DFT results

formula & space group & system & theory & transition level below conduction band (+1/0) [eV] \\
\hline
rutile SnO2 & P42/mnm & As on Sn's site & HSE06 & 0.03 \\